{"compound": "ordered Hf0.5Zr0.25Ti0.25NBr", "space_group": "Fmm2, orthorhombic", "method": "SCAN", "remark": "doubtful", "hole mass (harmonic mean over directions) [m_e]": 0.571}